CsNaLi2Se2 (space group P4mm)
functional: M06-SX
calculated smallest direct gap: 2.831 eV

ordered GaTe0.5Se0.5 (space group R3m, #160), ε_biax = +1.5% in the (0001) plane
functional: HSE06+D3
lattice constant a: 3.985 Å
lattice constant c: 24.95 Å
density: 5.025 g/cm³
mean distance to the nearest neighbour: 2.517 Å
shortest distance from Se to its first shell of neighbours: 2.532 Å
longest distance from Se to its first shell of neighbours: 2.532 Å

Li5AgCu4 (space group Cmmm, #65)
functional: PBEsol
lowest optical phonon at the zone centre (negative if imaginary): 59.83 cm⁻¹

CsCu3Se2 (space group P-3m1, #164)
functional: PBEsol
remark: without LO-TO splitting
highest zone-center phonon: 342 cm⁻¹

Rb2LiBi (space group Cmcm, #63)
functional: r²SCAN
remark: doubtful
hole mass (harmonic mean over directions): 2.504 m_e

Pb3Sn3S4Se2 (space group P3m1, #156), uniaxial [0001] strain of +1%
functional: PBEsol
remark: without LO-TO splitting
highest zone-center phonon: 230 cm⁻¹

Cd2Al (space group Cmmm)
functional: r²SCAN
volume: 20.2 Å³ per atom

SrBiBS4 (space group C2/m)
functional: r²SCAN
formation energy: -1.07 eV per atom

VMoSi2C4 (space group P3m1, #156), 4 GPa
functional: HSE06
lowest optical phonon at the zone centre (negative if imaginary): 78.34 cm⁻¹

SrAc2S2H4 (space group I4/mmm, #139)
functional: SOGGA
remark: without LO-TO splitting
highest zone-center phonon: 1001 cm⁻¹

GeTiO4 (space group Cmmm, #65), keeping the GeSiO4 lattice
functional: PBEsol
calculated band gap: 1.48 eV

ordered Cd0.75Zn0.25S0.75Te0.25 (space group R3m, #160)
functional: HSE06
volume: 26.2 Å³ per atom

Pd2In3 (space group P-3m1)
functional: r²SCAN
resistivity times mean free path, ρλ (along c): 19.38 10⁻¹⁶ Ω m²

CdIn2S2Se2 (space group C2, #5)
functional: BLYP+D3(BJ)
electron effective mass: 0.13 electron masses

ordered Hf0.5Zr0.5Se0.5Te1.5 (space group Cm, #8)
functional: r2SCAN+D3(BJ)
lattice constant a: 14.97 Å
lattice constant b: 3.927 Å
lattice constant c: 6.799 Å
density: 6.819 g/cm³
mean distance to the nearest neighbour: 2.774 Å
mean distance from Zr to its 6 nearest neighbours: 2.836 Å

Lu2CrO6 (space group I-42m)
functional: PET-MAD-S 1.6 (machine-learned potential)
volume: 12.8 Å³ per atom

In2Ga2SbAs3 (space group C2)
functional: PET-MAD-S 1.6 (machine-learned potential)
shear modulus (Hill average): 30.27 GPa
Young's modulus (Hill average): 76.63 GPa
highest zone-centre vibration of the computed cell: 243.0 cm⁻¹
energy of mixing from InGaAs2 and InGaSb2 in the I-42d structure: 15.09 meV/atom
Poisson's ratio (Hill average): 0.266
Vickers hardness (empirical estimate): 4.571 GPa

PdSbAs (space group Pmn2_1, #31), ε_biax = +0.8% in the (001) plane
functional: PBEsol
remark: without LO-TO splitting
highest zone-center phonon: 228 cm⁻¹

CoNi3Si8 (space group Pm-3m, #221), uniaxial [110] strain of -2.25%
functional: MACE-MPA-0 (machine-learned potential)
energy relative to the unstrained cell: 3.638 meV/atom
uniaxial stress, positive in tension: -3.827 GPa

Cs2MgI2Cl2 (space group I4/mmm), -1.5% uniaxial strain along [100]
functional: r²SCAN
volume: 37.3 Å³ per atom

Na2YBiTe3Se (space group Pm, #6), biaxially strained by +2% in the (010) plane, cell otherwise fixed
functional: HSE06
calculated band gap: 2.13 eV

CsPbIrH6 (space group P3m1, #156)
functional: HSE06+BSE
binding energy of the lowest direct exciton: 0.616 eV
energy of the lowest bright exciton: 2.748 eV

Ga3Al4As7 (space group R3m, #160)
functional: r2SCAN+D3(BJ)
calculated smallest direct gap: 1.559 eV

Au2HgPbTe4 (space group I-42m, #121)
functional: PBEsol
remark: without LO-TO splitting
highest zone-center phonon: 143 cm⁻¹